Simulation summary

With HLE17, we obtain for Cu7Zn (Fm-3m, No. 225) an average DOS within approximately ±0.4 eV of the Fermi level of 0.257 states/eV per atom.
Calculations on Al-site Pb (Pb_Al) (12-fold site) in CaRhAl5 (P4/mmm, No. 123) (1 in 20) with HSE06 hybrid DFT yield an average DOS within approximately ±0.4 eV of the Fermi level of 0.270 states/eV per atom.
Calculations on padmaite (PdBiSe) with BEEF-vdW yield an average DOS within approximately ±0.4 eV of the Fermi level of 0.414 states/eV per atom.
Calculations on Rh-site Ag (Ag_Rh) (site 5 of 7) in RhCo (P3m1, No. 156) (14.3% Ag) with PBEsol+SOC yield an average DOS within approximately ±0.4 eV of the Fermi level of 1.255 states/eV per atom, a net spin magnetisation per cell of 13.72 Bohr magnetons, a largest single-site spin moment (m_max) of 1.884 Bohr magnetons and a maximum magnitude of the site-projected orbital moment of 0.102 Bohr magnetons.
Calculations on MoSi2-type Ti2Pd (I4/mmm) with SG4 yield an average DOS within approximately ±0.4 eV of the Fermi level of 0.784 states/eV per atom.
With DFT (PBEsol), we obtain for O-site N (N_O) (next to 1 Sc and 2 V) in Sc2V3O8 (C2/m, No. 12) (1 in 16) an average DOS within approximately ±0.4 eV of the Fermi level of 0.445 states/eV per atom, a spin polarisation in the vicinity of the Fermi level of 58.06 %, a net spin magnetisation per cell of 8.713 Bohr magnetons and a largest single-site spin moment (m_max) of 1.329 Bohr magnetons.
Calculations on As substituting for Te (next to 5 Pb and 1 Sn) in Pb3Sn2HgTe6 (Pm) (1 in 12) with DFT-LDA (remark: doubtful: the cells may differ in a second way, such as a distortion that only some of them made, so their differences needn't come from the stated change) yield an average DOS within approximately ±0.4 eV of the Fermi level of 0.340 states/eV per atom.
With DFT (PBEsol), we obtain for a neutral In vacancy (site 1 of 4) in MgY2In9 (P4/mmm) (24-atom cell) an average DOS within approximately ±0.4 eV of the Fermi level of 0.442 states/eV per atom.
Calculations on a neutral vacant Sc site (Va_Sc) (next to 6 Al, 2 Ir and 6 Sc) in Sc4IrAl3 (Pmmm, No. 47) (32-atom cell) with HISS yield an average DOS within approximately ±0.4 eV of the Fermi level of 0.297 states/eV per atom.
With r2SCAN meta-GGA, we obtain for a neutral B vacancy in V5B2C (I4/mcm) (32-atom cell) an average DOS within approximately ±0.4 eV of the Fermi level of 0.486 states/eV per atom.
Calculations on a neutral vacant Zn site (Va_Zn) (next to 6 Ga and 4 Zn) in LaZn5Ga7 (C2, No. 5) (26-atom cell) with HSE06 hybrid DFT yield an average DOS within approximately ±0.4 eV of the Fermi level of 0.298 states/eV per atom.
With BLYP, we obtain for Y8Sn5Bi (I-4) an average DOS within approximately ±0.4 eV of the Fermi level of 0.699 states/eV per atom.
Calculations on B-site Br (Br_B) (3-fold site) in Ta3B4 (Immm, No. 71) (1 in 20) with r2SCAN meta-GGA yield an average DOS within approximately ±0.4 eV of the Fermi level of 0.335 states/eV per atom.
Calculations on Ni-site Ag (Ag_Ni) in VNi (P4/nmm, No. 129) (1 in 16) with AM05 yield an average DOS within approximately ±0.4 eV of the Fermi level of 1.006 states/eV per atom.
Calculations on TiMo3S8 (Pmm2, No. 25) with rVV10 yield an average DOS within approximately ±0.4 eV of the Fermi level of 0.330 states/eV per atom.
Calculations on Pd2Ag5 (P-1, No. 2) with BEEF-vdW yield an average DOS within approximately ±0.4 eV of the Fermi level of 0.280 states/eV per atom.